Computed values

AlCuRu (P3m1), at a pressure of 9 GPa by MACE-MPA-0 (machine-learned potential) -> lowest zone-center optical phonon frequency (negative if imaginary) 111.6 cm⁻¹
ordered Ga0.5Al0.5As0.5Sb0.5 (R3m), (0001) biaxial strain, ε_∥ = +1.6%, ε_⊥ = 0 by MACE-MPA-0 (machine-learned potential) -> lowest zone-center optical phonon frequency (negative if imaginary) 55.91 cm⁻¹
ordered Sn0.4375Ge0.125Si0.4375 (P3m1) by GFN1-xTB (tight binding) -> lowest zone-center optical phonon frequency (negative if imaginary) 17.44 cm⁻¹
Na2NbO6Sb (R-3) by SevenNet-l3i5+D3(BJ) (machine-learned potential) -> lowest zone-center optical phonon frequency (negative if imaginary) 74.63 cm⁻¹
NiPS3, sheet by PET-OMAD-S (machine-learned potential) -> lowest zone-center optical phonon frequency (negative if imaginary) 71.37 cm⁻¹
wurtzite InN, +3% (0001) biaxial strain by DFT (PBEsol) -> lowest zone-center optical phonon frequency (negative if imaginary) 89.58 cm⁻¹
ordered Sn0.25Si0.75O2 (P2/m), uniaxial [001] strain of -1.5% by DFT (PBEsol) -> lowest zone-center optical phonon frequency (negative if imaginary) 167.8 cm⁻¹, average electronic part of the relative permittivity 3.764, zero-frequency electronic refractive index (directional average) 1.940
ordered Sb2Se1.5Te1.5 (P-1) by PBE+D3(BJ) (remark: doubtful: it relaxed to a cell whose proportions differ from the given one's by over 8%) -> lowest zone-center optical phonon frequency (negative if imaginary) 37.76 cm⁻¹